Computed values

According to DFT-PBEsol, NaNCO in R3m, No. 160 (+2.4% biaxial strain in the (0001) plane) has a mean electron mass of 0.66 m_e.